When SnIn2Mg2 in C2/c, no. 15 is calculated with DFT-r2SCAN, the free-carrier plasma frequency is 6.56 eV, the rms band velocity at the Fermi level is 10.6 ×10⁵ m/s, the resistivity–mean free path product (ρλ) is 12.8 ×10⁻¹⁶ Ω m², the ωp,min is 6.34 eV, the ωp,max is 6.87 eV and the ρλ product along the best axis is 11.7 ×10⁻¹⁶ Ω m².

When RuWSc2C3 in Cm, no. 8 is calculated with DFT-r2SCAN, the free-carrier plasma frequency is 2.81 eV, the rms band velocity at the Fermi level is 3.29 ×10⁵ m/s, the resistivity–mean free path product (ρλ) is 21.9 ×10⁻¹⁶ Ω m², the ωp,min is 2.42 eV, the ωp,max is 3.03 eV and the ρλ product along the best axis is 19.2 ×10⁻¹⁶ Ω m².

When Al6Zn in Cmcm, no. 63 is calculated with DFT-r2SCAN, the free-carrier plasma frequency is 8.17 eV, the rms band velocity at the Fermi level is 10.9 ×10⁵ m/s, the resistivity–mean free path product (ρλ) is 8.66 ×10⁻¹⁶ Ω m², the ωp,min is 7.26 eV, the ωp,max is 8.84 eV and the ρλ product along the best axis is 7.71 ×10⁻¹⁶ Ω m².

When WTi in Pmmn, no. 59 is calculated with DFT-r2SCAN, the free-carrier plasma frequency is 4.00 eV, the rms band velocity at the Fermi level is 3.13 ×10⁵ m/s, the resistivity–mean free path product (ρλ) is 10.7 ×10⁻¹⁶ Ω m², the ωp,min is 3.04 eV, the ωp,max is 5.30 eV and the ρλ product along the best axis is 6.23 ×10⁻¹⁶ Ω m².

When NiSmGe in Pnma, no. 62 is calculated with DFT-r2SCAN, the free-carrier plasma frequency is 3.19 eV, the rms band velocity at the Fermi level is 3.12 ×10⁵ m/s, the resistivity–mean free path product (ρλ) is 16.4 ×10⁻¹⁶ Ω m², the ωp,min is 2.82 eV, the ωp,max is 3.78 eV and the ρλ product along the best axis is 11.1 ×10⁻¹⁶ Ω m².

We ran r2SCAN+rVV10 on VHfTe4 in P2/m, no. 10 and found that its free-carrier plasma frequency is 2.54 eV, its rms band velocity at the Fermi level is 4.59 ×10⁵ m/s, its resistivity–mean free path product (ρλ) is 38.8 ×10⁻¹⁶ Ω m², its ωp,min is 2.09 eV, its ωp,max is 2.78 eV and its ρλ product along the best axis is 33.7 ×10⁻¹⁶ Ω m².

When PtRhW2 in Cmmm, no. 65 is calculated with DFT-r2SCAN, the free-carrier plasma frequency is 6.21 eV, the rms band velocity at the Fermi level is 6.11 ×10⁵ m/s, the resistivity–mean free path product (ρλ) is 8.90 ×10⁻¹⁶ Ω m², the ωp,min is 5.45 eV, the ωp,max is 7.14 eV and the ρλ product along the best axis is 7.15 ×10⁻¹⁶ Ω m².

When ZnPd2Hf3 in P4mm, no. 99 is calculated with DFT-r2SCAN, the free-carrier plasma frequency is 3.17 eV, the rms band velocity at the Fermi level is 3.61 ×10⁵ m/s, the resistivity–mean free path product (ρλ) is 19.3 ×10⁻¹⁶ Ω m², the ωp,min is 2.29 eV, the ωp,max is 3.53 eV and the ρλ product along the best axis is 16.1 ×10⁻¹⁶ Ω m².

We ran DFT-r2SCAN on GaAl in C2/m and found that its free-carrier plasma frequency is 12.84 eV, its rms band velocity at the Fermi level is 16.9 ×10⁵ m/s, its resistivity–mean free path product (ρλ) is 5.21 ×10⁻¹⁶ Ω m², its ωp,min is 12.49 eV, its ωp,max is 13.39 eV and its ρλ product along the best axis is 4.85 ×10⁻¹⁶ Ω m².

When ordered Zr0.5Ti0.5Nb in P4mm, no. 99 is calculated with DFT-r2SCAN, the free-carrier plasma frequency is 4.57 eV, the rms band velocity at the Fermi level is 3.36 ×10⁵ m/s, the resistivity–mean free path product (ρλ) is 8.46 ×10⁻¹⁶ Ω m², the ωp,min is 3.90 eV, the ωp,max is 4.88 eV and the ρλ product along the best axis is 7.48 ×10⁻¹⁶ Ω m².

When Sn4AgMg5 in P4/mmm, no. 123 is calculated with DFT-r2SCAN, the free-carrier plasma frequency is 8.22 eV, the rms band velocity at the Fermi level is 12.2 ×10⁵ m/s, the resistivity–mean free path product (ρλ) is 9.47 ×10⁻¹⁶ Ω m², the ωp,min is 5.91 eV, the ωp,max is 9.16 eV and the ρλ product along the best axis is 8.13 ×10⁻¹⁶ Ω m².

When Pd4FeV in Pmmm, no. 47 is calculated with DFT-r2SCAN, the free-carrier plasma frequency is 4.37 eV, the rms band velocity at the Fermi level is 3.94 ×10⁵ m/s, the resistivity–mean free path product (ρλ) is 11.3 ×10⁻¹⁶ Ω m², the ωp,min is 2.84 eV, the ωp,max is 5.68 eV and the ρλ product along the best axis is 7.13 ×10⁻¹⁶ Ω m².

We ran DFT-r2SCAN on Au3Ag2La4 in C2/m, no. 12 and found that its free-carrier plasma frequency is 2.60 eV, its rms band velocity at the Fermi level is 2.87 ×10⁵ m/s, its resistivity–mean free path product (ρλ) is 22.8 ×10⁻¹⁶ Ω m², its ωp,min is 2.39 eV, its ωp,max is 2.85 eV and its ρλ product along the best axis is 19.6 ×10⁻¹⁶ Ω m².

We ran DFT-r2SCAN on Ni2Y2Se in R-3m, no. 166 and found that its free-carrier plasma frequency is 2.79 eV, its rms band velocity at the Fermi level is 3.25 ×10⁵ m/s, its resistivity–mean free path product (ρλ) is 26.0 ×10⁻¹⁶ Ω m², its ωp,min is 2.13 eV, its ωp,max is 3.06 eV and its ρλ product along the best axis is 22.1 ×10⁻¹⁶ Ω m².

We ran r2SCAN+rVV10 on Tl3AsPo3 in R3m, no. 160 and found that its free-carrier plasma frequency is 0.49 eV, its rms band velocity at the Fermi level is 2.87 ×10⁵ m/s, its resistivity–mean free path product (ρλ) is 630 ×10⁻¹⁶ Ω m², its ωp,min is 0.46 eV, its ωp,max is 0.55 eV and its ρλ product along the best axis is 540 ×10⁻¹⁶ Ω m².

We ran DFT-r2SCAN on Pt4Pd5Fe4 in I4/m, no. 87 and found that its free-carrier plasma frequency is 4.27 eV, its rms band velocity at the Fermi level is 4.20 ×10⁵ m/s, its resistivity–mean free path product (ρλ) is 16.1 ×10⁻¹⁶ Ω m², its ωp,min is 4.09 eV, its ωp,max is 4.63 eV and its ρλ product along the best axis is 11.5 ×10⁻¹⁶ Ω m².